DFT results

compound	space group	case	theory	DOS near EF (about ±0.4 eV) [states/eV per atom]	total spin moment ms of the cell [μ_B]	max. atomic spin moment ms [μ_B]
tetragonal RuCo2Ni3Al6	I4mm	neutral aluminum vacancy (site 3 of 3), 24 atoms per supercell	LDA	0.519	0.002	0.001